Simulation summary

| Compound | Case | Functional | Remark | Result |
|---|---|---|---|---|
| w-aluminum nitride | (Y_Al–H_i) defect complex, charge 0, spin 1/2, about Cs symmetry, nucleus: Al with 4 N at 1.87 to 1.89 Å, 4.08 Å from the atom with the most spin | r2SCAN on HSE06 geometries | this charge is never the stable one; the isotropic part lacks core polarization | ²⁷Al isotropic hyperfine coupling constant 15.7 MHz; ²⁷Al anisotropic hyperfine constant b (A∥ = a + 2b) 1.50 MHz |
| bilayer of α-In2Se3-type Al2Te3 (fourfold side down) on α-In2Se3-type Al2Te3 (fourfold side up) with its upper layer shifted 1/6 of the cell's long diagonal from AcBbA AbBcA stacking | sites lettered from the bottom, anions in capitals, AcBbA BcCaB is at 1/3 | r2SCAN+rVV10 | not checked against measurements | relative energy (AcBbA BcCaB stacking taken as zero) 46.38 meV per unit cell; interlayer gap Δz between the interfacial atomic planes 3.935 Å; electrostatic potential difference (vacuum above minus vacuum below) -3.5 mV |
| a-GeSe | one N2 molecule, static, min.-energy site, 1 cell, d(center–nearest atom) = 2.8 Å in pristine glass, min. contact d(N···Se) = 2.94 Å | r2SCAN+rVV10 | a learned potential made the glass | rigid-host harmonic ω_max of the guest 2430 cm-1; 2nd highest harmonic vibrational wavenumber of the guest in the rigid glass 210 cm-1; 3rd highest harmonic frequency of the guest (host atoms fixed) 200 cm-1; 4th highest harmonic frequency from the guest-only partial Hessian 140 cm-1; 5th highest harmonic frequency from the guest-only partial Hessian 120 cm-1; 6th highest harmonic frequency from the guest-only partial Hessian 80 cm-1 |
| a (001) superlattice of perovskite CaTiO3 and CaZrO3 | 1 and 1 cation planes in turn, stress-free, space group P21, pseudocubic axes a ≤ b, single domain at 0 K and fixed strain | r2SCAN+rVV10 with PBEsol's Born charges and ε∞ | this method missed its lab check; the cell is polar, so this may be a frozen ferroelectric's response; r2SCAN+rVV10 overestimates undoped CaTiO3's permittivity | isotropic average of the static dielectric tensor 47.8; out-of-plane static dielectric constant 46.9; total (electronic + ionic) dielectric constant along a 57.5; static relative permittivity along the b axis 39.1; c-axis static κ 46.9 |